Calculated properties

Compound; Space group; Case; Method; Remark; Result
SiMe3(NMe2) adsorbed on Ge(100)-(2×1), with one OH and one H on each dimer, and every OH on the same side of the row; -; 0.78 intact molecules per nm²; RPBE-D3//r²SCAN+rVV10; not checked against measurements; adsorption energy, defined as E(adsorbate/surface) − E(surface) − E(free adsorbate) -0.77 eV
gaseous CHF=CH; -; name: 2-fluorovinyl radical; binary-encounter-Bethe (BEB) theory on Hartree-Fock orbitals with an ωB97M-V threshold; not checked against measurements; "electron-impact ionisation rate coefficient for Maxwellian electrons at kT = 2 eV 7.1e-17 m³/s; electron-impact ionisation rate coefficient for Maxwellian electrons at kT = 3 eV 6.4e-16 m³/s; electron-impact ionisation rate coefficient for Maxwellian electrons at kT = 5 eV 4.7e-15 m³/s; electron-impact ionisation rate coefficient for Maxwellian electrons at kT = 10 eV 2.8e-14 m³/s"
hydroxylated monoclinic HfO₂ (1̄11) facet with 2.3 terminal OH and 2.3 μ-OH groups per nm²; -; "surface O atom (bonded to Hf, and to Hf of the adsorbate; accepting an H bond from O; 0.1 Å above the adsorbate-free surface's top heavy atom) beside the adsorbed product of the step O-Hf(MeCp)2(OMe)* + H2O → O-Hf(MeCp)2(OH)* + MeOH (earlier: Hf(MeCp)2Me(OMe) binds at O-H and loses Me as CH4), coverage 0.76 × 10¹⁴ cm⁻²"; r²SCAN on r²SCAN+rVV10 geometries; the product may have lower forms; "ground-state Bader charge of O -1.25 e; O Bader charge (core-hole state, incl. hole charge) -0.76 e"
the gas-phase reaction SiH3Cl → SiH2Cl + H; -; -; optB88-vdW//PBE0-D3(BJ); not checked against measurements; heat of reaction, ΔH, at 298 K 371.8 kJ/mol
otherwise clean Si(001)-2×1, strained by −3.0% in its plane; -; "reaction SiH2* → SiH* + H* (decomposition of an adsorbed fragment; the group's H moves to a surface Si atom that is bonded to its site) bridging neighbouring atoms of two dimers in one row (Si and Si), 2.22 nm² cell"; HSE06-D3(BJ)//r²SCAN+rVV10; "not checked against measurements; a state with two lone dangling bonds may have a lower, spin-polarized form; its electronic state is in doubt"; ΔrE 0.11 eV
LuOs2Si2; I4/mmm; averaged over orientations, single crystal with fully diffuse surfaces; RPBE + a Boltzmann size-effect model; "not checked against measurements; its bulk resistivity comes from a calculation that missed its lab check"; "295 K resistivity of a square nanowire, 5 nm × 5 nm cross-section 43.9 μΩ·cm; 295 K resistivity of a square nanowire, 10 nm × 10 nm cross-section 31.7 μΩ·cm; 295 K resistivity of a square nanowire, 20 nm × 20 nm cross-section 25.6 μΩ·cm; 295 K resistivity of a square nanowire, 50 nm × 50 nm cross-section 22.2 μΩ·cm"
Ti-substituted Pca2₁ ZrO₂, 6.25% of cation sites; -; stress-free, one Zr₃₀Ti₂O₆₄ SQS, monodomain, 1 = long axis, 3 = polarization direction with fluorite as the nonpolar reference; DFT-LDA; not checked against measurements; "elastic stiffness C11 382 GPa; elastic stiffness C22 386 GPa; elastic stiffness C33 369 GPa; elastic stiffness C23 127 GPa; elastic stiffness C13 116 GPa; elastic stiffness C12 153 GPa"
CH₃C(CH₂)OH adsorbate on Ru(101̄5); -; -; r²SCAN+rVV10//rev-vdW-DF2; the same calculation in rev-vdW-DF2 missed its lab check; "energy of adsorption (negative = exothermic) -2.23 eV; formation energy relative to CH₄(g), H₂O(g) and H₂(g) 1.50 eV"
precursor complex in the gas-phase ligand metathesis of RhF₆ with SiH₂Cl₂ giving RhHF₅ and SiHCl₂F; -; on the quartet potential energy surface; PBE0-D3(BJ)//ωB97X-D3(BJ); not checked against measurements; enthalpy change from the free reactants at 298 K 10.1 kJ/mol
Σ67 (776)[1-10] symmetric tilt grain boundary in bcc W; -; -; r²SCAN; not checked against measurements; interfacial work of separation 5.06 J m⁻²
hydroxylated alpha-Al₂O₃ (0001) carrying 15.3 × 10¹⁴ bridging OH/cm²; -; "band of the bend of OH bonded to two Al (the highest in wavenumber of 4 such; one mode per cell) at the reacting site before the step O-H* + SiMe3Cl → O-SiMe3* + HCl, cell covering 1.4 square nanometres"; rev-vdW-DF2; not checked against measurements; absolute IR intensity A per cell (E-field perpendicular to the surface) 15 km/mol
formation of SiH₃SiH₂* and an adsorbed hydrogen atom from Si₂H₆* on silicon-terminated C49-type TiSi₂(021) (Miller indices for a < c < b); -; -; optB88-vdW//rev-vdW-DF2; the same calculation in rev-vdW-DF2 missed its lab check; "ETS − EIS, with the adsorbed reactant as initial state 0.14 eV; saddle-point energy with respect to the gaseous reactant -0.25 eV"
aluminum antimonide (AlSb); -; In_Al defect, neutral charge state; HSE; its small supercell probably lowers the symmetry; "interatomic separation r(In-Sb) for the 4 Sb atoms closest to In 2.78 Å; In–Sb bond-stretching stiffness for each of the 4 Sb atoms closest to In 5.4 eV/Å²"
unimolecular decomposition of Si₂HCl₅(g) to Si(SiCl₃)Cl₂(g) and H(g); -; parent molecule: pentachlorodisilane; r²SCAN-D4//ωB97X-D3(BJ); not checked against measurements; bond dissociation energy (BDE) at 0 K 3.53 eV
amorphous-phase Ti₈₀Si₂₀; -; static configuration from a melt quench; LDA + Kubo-Greenwood on PBEsol geometries; "the same calculation in r2SCAN missed its lab check on glasses; a learned potential made the glass"; ρ_res 167 μΩ·cm
gaseous SiMe2F2⁺; -; doublet, cation of: difluorodimethylsilane; ωB97X-D3(BJ); -; "Hirshfeld charge q(Si) 0.69 e; least positive Hirshfeld charge on one methyl ligand 0.16 e; most positive sum of stockholder (Hirshfeld) atomic charges over one methyl ligand 0.38 e; Hirshfeld net atomic charge on each fluorine -0.12 e; unpaired spin population on silicon from Hirshfeld analysis 0.17; Hirshfeld spin population per methyl ligand (minimum value) 0.13"
quartz (silica); No. 154; Al_Si-V_O complex, lowest-energy structure taken separately for each charge; r²SCAN; not checked against measurements; "relaxation volume of the defect with charge -1, electron chemical potential at the VBM 4.1 Å^3; Ω_rel for q = -1 with EF at the conduction-band minimum -10.8 Å^3; slope of defect formation energy vs. (001) biaxial tensile strain, charge state -1, Fermi level at VBM -28 meV/%; rate of change of the formation energy with uniaxial-stress tensile strain along [100], q = -1, Fermi energy at the valence band edge, lowest value over orientations -25 meV/%; max. dE_f/dε over orientations (uniaxial stress ∥ [100], tensile ε > 0, q = -1, EF = E_VBM) -4 meV/%"
dissociation of adsorbed ZnCl into adsorbed Zn and Cl on Ir(111); -; -; r²SCAN+rVV10//rev-vdW-DF2; the same calculation in rev-vdW-DF2 missed its lab check; ETS − EIS, with the adsorbed reactant as initial state 0.56 eV
isolated neutral Be–Ar diatomic system; -; collision: head-on, energy: CM frame, electronic state: lowest found; scalar-relativistic Hartree-Fock; not checked against measurements; "closest-approach distance at 1000 eV 0.2721 Å; closest-approach distance at 3000 eV 0.1475 Å"
amorphous In-Ga-Zn oxide (In:Ga:Zn = 10:1:1); -; "O atom (neighbours In at 2.11 Å (which has 4 O), In at 2.18 Å (6 O), In at 2.24 Å (6 O), In at 2.49 Å (7 O); 3.71 Å from the defect) at an O vacancy (charge +1; the missing O was bonded to 4 In; nearest metals In at 2.2 Å, In at 2.3 Å, In at 2.4 Å and In at 2.7 Å)"; r²SCAN; "not checked against measurements; a learned potential made the glass; it may ionize in a larger cell; this form is never the stable one in HSE06"; "contact hyperfine parameter for O-17 -23.2 MHz; ¹⁷O HFC tensor principal value of least magnitude -17.1 MHz; principal value of A(¹⁷O) with the second-largest magnitude -17.2 MHz; principal ¹⁷O HFCC (largest in magnitude) -35.3 MHz"
single O atom adsorbed on the fcc Cu(110) surface in each periodic cell; -; A = 108 Å² per surface cell; r²SCAN; -; mean length of the Cu–O bonds joining the added atoms to the substrate 2.08 Å
gas-phase dissociation AlMe2(SH) → AlMe(SH) + CH3; -; -; r²SCAN-D4//ωB97X-D3(BJ); not checked against measurements; bond dissociation energy (BDE) at 0 K 3.23 eV
gas-phase ion-pair formation e⁻ + Rh(thd)(CO)2 → Rh(CO)2⁻ + thd⁺ (rearranged) + e⁻; -; thd: 2,2,6,6-tetramethyl-3,5-heptanedionato; B2GP-PLYP-D3(BJ)//ωB97X-D3(BJ); not checked against measurements; thermodynamic threshold (T = 0 K) 7.87 eV
reaction 4 MoOCl3(g) + 8 HCOOH(g) → Mo(s) + 3 MoCl4(g) + 8 CO2(g) + 4 H2(g) + 4 H2O(g); -; -; ωB97M-V with measured sublimation enthalpies; this method missed its lab check; enthalpy of reaction at 298 K -2.52 eV